Calculated properties

Mg4Pd3Au2 (C2/m) by r²SCAN → DOS(EF) (with SOC) 0.28 per eV per atom
In3Te (P4/mmm) by r2SCAN+rVV10 → DOS(EF) (with SOC) 0.32 per eV per atom
YPd6Sb (P4/mmm) by r²SCAN → DOS(EF) (with SOC) 0.41 per eV per atom
La2Rh4SnAs3 (P-4m2) by r²SCAN → DOS(EF) (with SOC) 0.72 per eV per atom
BaRhSbF (P4/nmm) by r²SCAN → DOS(EF) (with SOC) 0.35 per eV per atom
SrMg2PtSi (I4mm) by r²SCAN → DOS(EF) (with SOC) 0.36 per eV per atom
Hf4FeCu3 (Pmmm) by r²SCAN → DOS(EF) (with SOC) 0.79 per eV per atom, cohesive energy with SOC 5.17 eV per atom
Sc2PtSe (Cmcm) by r²SCAN → DOS(EF) (with SOC) 0.54 per eV per atom
Sn2SbSe (P4mm) by r2SCAN+rVV10 → DOS(EF) (with SOC) 0.25 per eV per atom
Ba3TaNb4O15 (P4/mbm) by r²SCAN → DOS(EF) (with SOC) 0.08 per eV per atom
D03 Ta3W by r²SCAN → DOS(EF) (with SOC) 1.01 per eV per atom, cohesive energy with SOC 7.57 eV per atom
Ag3NpI2Br6 (C2/m) by r2SCAN+rVV10 → DOS(EF) (with SOC) 0.45 per eV per atom